{"compound": "hydroxylated α-cristobalite SiO₂(101) with 4.9 single silanols per nm²", "system": "etch step (*NH)(*O)2SiF + HF(g) + H2O(g) → (*O)2SiF2···*NH2 + H2O(g) (HF adding across the Si-N back bond, with H2O as the proton's relay; NH in place of one of the site's O neighbours), surface unit cell of 1.63 nm²", "method": "ωB97M-V//r²SCAN+rVV10 with a CCSD(T) cluster correction", "remark": "r2SCAN+rVV10 missed its lab check on barriers", "activation energy from the adsorbed state [eV]": 1.04, "relative energy of the transition state, with the separated reactants as zero [eV]": -0.01, "transition-state energy relative to the adsorbed products [eV]": 0.88}
{"compound": "MoH₂Cl₃⁻ + Cl dissociation channel of electron attachment to an isolated MoH₂Cl₄ molecule", "method": "ωB97M-V//ωB97X-D3(BJ)", "remark": "not checked against measurements; the neutral has a lower form", "0 K thermochemical limit for the reaction [eV]": -0.98}